DFT results

r2SCAN gives an O atom (bonded to 3 In and 1 Zn; 3.09 Å from the defect) at an O vacancy (charge +2; the missing O was bonded to 3 In; nearest metals In at 1.9 Å, In at 2.2 Å, In at 2.5 Å, In at 3.0 Å and In at 3.2 Å) in amorphous InZnO_x (In/Zn = 2/1) (remark: such values missed their lab check; a learned potential made the glass; the sign means little, as η is near 1) a quadrupole coupling C_Q of ¹⁷O of 3.18 MHz and a field-gradient asymmetry η of 0.96.